First-principles data

MgZn2S3 (magnesium zinc sulfide) [P3m1, trigonal], (11-20) slab, 7.7 Å film
functional: SevenNet-l3i5 (machine-learned potential)
surface formation energy: 0.49 J/m^2